Computed values

- Ge(100)-(2×1), with one H on each dimer atom versus amorphous SiO2 with 4.1 OH per nm², initial uptake of SiH4 with no inhibitor, precursor at 10 Pa: transition-state theory on ωB97M-V//r²SCAN+rVV10 (no better than guessing on published processes) (remark: r2SCAN+rVV10 missed its lab check on sticking probabilities; first steps on ideal surfaces, not a film's selectivity; one patch of a glass that a learned potential made; the slab has a lower form; this approach missed its lab check on selectivity) base-10 logarithm of the ratio of uptake rates on H-passivated Ge versus SiO$_2$ at 400 °C -3.5, base-10 logarithm of the ratio of uptake rates on H-passivated Ge versus SiO$_2$ at 500 °C -2.9, base-10 logarithm of the ratio of uptake rates on H-passivated Ge versus SiO$_2$ at 600 °C -2.4